Computed values

Formula, Space group, Functional, Calculated smallest direct gap [eV]
Sc2AlN3, P-3m1, evGW0@PBEsol, 3.201